First-principles data

| Formula | Case | Method | Remark | Result |
|---|---|---|---|---|
| amorphous indium gallium oxide with an atomic In:Ga ratio of 1:5 | Ga atom (bonded to 4 O; 3.66 Å from the defect) at an O vacancy holding one H (charge +1; as H on metal; the missing O was bonded to 1 In and 2 Ga; nearest metals Ga at 1.8 Å, In at 2.3 Å, Ga at 3.0 Å, Ga at 3.6 Å and Ga at 3.7 Å) | r²SCAN | such values missed their lab check; a learned potential made the glass; includes a lasting rearrangement of the glass | quadrupole interaction constant C_Q of the ⁷¹Ga nucleus 11.2 MHz; EFG asymmetry parameter η 0.81 |
| amorphous oxide with a metal composition of In:Ga:Zn = 2:1:2 | Ga atom (bonded to 4 O; to 5 O without the defect; 2.03 Å from the defect) at an O vacancy (charge +2; the missing O was bonded to 2 In and 1 Ga; nearest metals Ga at 2.0 Å, In at 2.2 Å, In at 2.5 Å, Ga at 3.3 Å and Zn at 3.6 Å) | r²SCAN | such values missed their lab check; a learned potential made the glass; includes a lasting rearrangement of the glass | quadrupole interaction constant C_Q of the ⁷¹Ga nucleus 18.9 MHz; EFG asymmetry parameter η 0.69 |
| amorphous gallium zinc oxide with an atomic Ga:Zn ratio of 2:1 | Ga atom (bonded to 5 O; 3.51 Å from the defect) at an O vacancy (charge +2; the missing O was bonded to 3 Ga and 1 Zn; nearest metals Ga at 2.4 Å, Ga at 2.4 Å, Ga at 2.5 Å, Zn at 2.7 Å and Zn at 3.0 Å) | LAK on r²SCAN geometries | such values missed their lab check; a learned potential made the glass; includes a lasting rearrangement of the glass | quadrupole interaction constant C_Q of the ⁷¹Ga nucleus 14.0 MHz |
| amorphous Ga-Zn oxide (Ga:Zn = 1:1) | Ga atom (bonded to 4 O at 1.83 to 1.89 Å) (the 2nd highest in coupling of 3 such), defect-free, quenched sample 7 | LAK on r²SCAN geometries | such values missed their lab check; a learned potential made the glass | quadrupole interaction constant C_Q of the ⁷¹Ga nucleus 14.9 MHz |
| amorphous gallium zinc oxide with an atomic Ga:Zn ratio of 1:5 | Ga atom (bonded to 4 O; 3.51 Å from the defect) at an O vacancy holding one H (charge -1; as H on metal; the missing O was bonded to 4 Zn; nearest metals Zn at 1.9 Å, Zn at 2.0 Å, Zn at 2.1 Å, Zn at 2.2 Å and Zn at 3.4 Å) | HSE06 on r²SCAN geometries | such values missed their lab check; a learned potential made the glass; it may ionize in a larger cell; metals trap two of the electrons, and in HSE06 such forms are almost never as stable as charge +1; the sign means little, as η is near 1 | quadrupole interaction constant C_Q of the ⁷¹Ga nucleus -12.2 MHz |
| amorphous Ga<sub>2</sub>O<sub>3</sub> (a-Ga<sub>2</sub>O<sub>3</sub>) | Ga atom (bonded to 4 O at 1.82 to 1.89 Å), defect-free, quenched sample 6 | LAK on r²SCAN geometries | such values missed their lab check; a learned potential made the glass | quadrupole interaction constant C_Q of the ⁷¹Ga nucleus 14.7 MHz |
| amorphous In-Ga-Zn oxide (In:Ga:Zn = 3:1:1) | Ga atom (bonded to 4 O; 3.64 Å from the defect) at interstitial H (charge -1; as H on metal; nearest metals In at 1.7 Å, Ga at 2.4 Å, Ga at 2.9 Å, In at 2.9 Å and In at 3.2 Å) | HSE06 on r²SCAN geometries | such values missed their lab check; a learned potential made the glass; usually not the lowest form at this charge | quadrupole interaction constant C_Q of the ⁷¹Ga nucleus -24.5 MHz |
| amorphous In-Ga oxide (In:Ga = 1:2) | Ga atom (bonded to 4 O; 3.37 Å from the defect) at interstitial H (charge -1; as H on metal; nearest metals Ga at 1.5 Å, Ga at 2.8 Å, Ga at 3.0 Å, Ga at 3.3 Å and In at 3.4 Å) | LAK on r²SCAN geometries | such values missed their lab check; a learned potential made the glass; usually not the lowest form at this charge; the sign means little, as η is near 1 | quadrupole interaction constant C_Q of the ⁷¹Ga nucleus 15.8 MHz |
| amorphous gallium zinc oxide with an atomic Ga:Zn ratio of 5:1 | Ga atom (bonded to 4 O; 2.87 Å from the defect) at an O vacancy holding two H (charge +2; as one H on metal and a hydroxyl; the missing O was bonded to 2 Ga and 1 Zn; nearest metals Ga at 1.8 Å, Ga at 2.1 Å, Zn at 2.5 Å, Ga at 2.9 Å and Ga at 3.1 Å) | LAK on r²SCAN geometries | such values missed their lab check; a learned potential made the glass | quadrupole interaction constant C_Q of the ⁷¹Ga nucleus 12.7 MHz |
| amorphous oxide with a metal composition of In:Ga:Zn = 1:2:1 | Ga atom (bonded to 4 O; 3.65 Å from the defect) at an O vacancy (charge +2; the missing O was bonded to 1 In, 1 Ga and 1 Zn; nearest metals Zn at 2.5 Å, In at 2.8 Å, Ga at 2.9 Å, Ga at 3.2 Å and Zn at 3.3 Å) | LAK on r²SCAN geometries | such values missed their lab check; a learned potential made the glass; the sign means little, as η is near 1 | quadrupole interaction constant C_Q of the ⁷¹Ga nucleus 25.6 MHz |
| amorphous In-Ga-Zn oxide (In:Ga:Zn = 1:3:2) | Ga atom (bonded to 5 O; 3.26 Å from the defect) at interstitial H (charge -1; as H on metal; nearest metals Ga at 1.6 Å, Zn at 1.8 Å, Ga at 3.1 Å, In at 3.2 Å and Ga at 3.3 Å) | r²SCAN | such values missed their lab check; a learned potential made the glass; usually not the lowest form at this charge; the sign means little, as η is near 1 | quadrupole interaction constant C_Q of the ⁷¹Ga nucleus -18.9 MHz; EFG asymmetry parameter η 0.99 |
| amorphous indium gallium oxide with an atomic In:Ga ratio of 1:1 | Ga atom (bonded to 4 O; 3.84 Å from the defect) at an O vacancy holding one H (charge +1; as H on metal; the missing O was bonded to 2 In and 1 Ga; nearest metals Ga at 1.7 Å, In at 2.2 Å, In at 2.3 Å, In at 3.6 Å and In at 3.7 Å) | LAK on r²SCAN geometries | such values missed their lab check; a learned potential made the glass; the sign means little, as η is near 1 | quadrupole interaction constant C_Q of the ⁷¹Ga nucleus -17.2 MHz |
| amorphous In-Ga-Zn oxide (In:Ga:Zn = 1:4:1) | Ga atom (bonded to 5 O; 3.84 Å from the defect) at an O vacancy (charge +2; the missing O was bonded to 1 In, 2 Ga and 1 Zn; nearest metals In at 2.4 Å, Ga at 2.5 Å, Zn at 2.7 Å, Ga at 2.8 Å and Zn at 3.2 Å) | HSE06 on r²SCAN geometries | such values missed their lab check; a learned potential made the glass; includes a lasting rearrangement of the glass | quadrupole interaction constant C_Q of the ⁷¹Ga nucleus -21.0 MHz |
| amorphous In-Ga-Zn oxide (In:Ga:Zn = 3:2:1) | Ga atom (bonded to 4 O; 3.27 Å from the defect) at an O vacancy with one H 2.8 Å away (charge -1; as H on metal; the missing O was bonded to 4 In; the metals nearest to the vacant site are In at 1.7 Å, In at 2.0 Å, In at 2.2 Å, In at 2.4 Å and Ga at 3.4 Å) | r²SCAN | such values missed their lab check; a learned potential made the glass; it may ionize in a larger cell; metals trap two of the electrons, and in HSE06 such forms are almost never as stable as charge +1 | quadrupole interaction constant C_Q of the ⁷¹Ga nucleus 11.7 MHz; EFG asymmetry parameter η 0.81 |
| amorphous oxide with a metal composition of In:Ga:Zn = 2:3:1 | Ga atom (bonded to 4 O at 1.81 to 1.92 Å) (the higher in coupling of 2 such), defect-free, quenched sample 8 | LAK on r²SCAN geometries | such values missed their lab check; a learned potential made the glass | quadrupole interaction constant C_Q of the ⁷¹Ga nucleus 33.6 MHz |
| amorphous gallium zinc oxide with an atomic Ga:Zn ratio of 1:2 | Ga atom (bonded to 4 O; 3.79 Å from the defect) at an O vacancy with one H 4.0 Å away (charge -1; as H on metal; the missing O was bonded to 1 Ga and 2 Zn; the metals nearest to the vacant site are Zn at 1.4 Å, Zn at 1.7 Å, Ga at 2.1 Å, Ga at 3.1 Å and Zn at 3.2 Å) | HSE06 on r²SCAN geometries | such values missed their lab check; a learned potential made the glass; metals trap two of the electrons, and in HSE06 such forms are almost never as stable as charge +1 | quadrupole interaction constant C_Q of the ⁷¹Ga nucleus -19.5 MHz |
| amorphous InGaZnO4 (cooled at 3 K/ps) | Ga atom (bonded to 5 O; to 4 O without the defect; 3.17 Å from the defect) at an O vacancy (charge +2; the missing O was bonded to 1 Ga and 2 Zn; nearest metals Zn at 2.1 Å, Ga at 2.1 Å, Zn at 2.9 Å, In at 2.9 Å and Ga at 3.1 Å) | r²SCAN | such values missed their lab check; a learned potential made the glass; includes a lasting rearrangement of the glass | quadrupole interaction constant C_Q of the ⁷¹Ga nucleus 19.2 MHz; EFG asymmetry parameter η 0.19 |
| amorphous In-Ga oxide (In:Ga = 2:1) | Ga atom (bonded to 4 O; to 5 O without the defect; 3.93 Å from the defect) at interstitial H (charge -1; as a hydroxyl; nearest metals Ga at 2.4 Å, In at 2.5 Å, In at 2.6 Å, In at 2.6 Å and In at 2.9 Å) | HSE06 on r²SCAN geometries | such values missed their lab check; a learned potential made the glass; it may ionize in a larger cell; metals trap two of the electrons, and in HSE06 such forms are almost never as stable as charge +1 | quadrupole interaction constant C_Q of the ⁷¹Ga nucleus -23.9 MHz |
| amorphous oxide with a metal composition of In:Ga:Zn = 1:3:6 | Ga atom (bonded to 4 O; 2.59 Å from the defect) at interstitial H (charge +1; as a hydroxyl; nearest metals Zn at 2.4 Å, Zn at 2.4 Å, Zn at 2.5 Å, Ga at 2.6 Å and Zn at 2.6 Å) | r²SCAN | such values missed their lab check; a learned potential made the glass; the sign means little, as η is near 1 | quadrupole interaction constant C_Q of the ⁷¹Ga nucleus 10.6 MHz; EFG asymmetry parameter η 0.96 |